First-principles data

Q: What does optB88-vdW//rev-vdW-DF2 give for CH2CC adsorbed on the Mo (110) facet (remark: the same calculation in rev-vdW-DF2 missed its lab check)?
A: The formation energy (against CH4(g) and H2(g)) is 2.40 eV.

Q: What does RPBE//rev-vdW-DF2 give for C2/PtSi(011), Si-terminated, axes b < a < c (remark: the same calculation in rev-vdW-DF2 missed its lab check)?
A: The formation energy (against CH4(g) and H2(g)) is 5.45 eV.

Q: What does rev-vdW-DF2 give for CHCCCHCHC adsorbed on the Ir (211) facet (remark: this method missed its lab check)?
A: The formation energy (against CH4(g) and H2(g)) is 5.68 eV.

Q: What does rev-vdW-DF2 give for Zr(CH3) adsorbed on Si-terminated ZrSi2(021) (axes c < a < b) (remark: this method missed its lab check)?
A: The formation energy (against Zr(s), CH4(g) and H2(g)) is -0.29 eV.